ZrV4Mo (F-43m), Ta substituting for V, 1 in 16 / optB86b-vdW / electronic density of states near the Fermi level (within about 0.4 eV): 1.275 states/eV per atom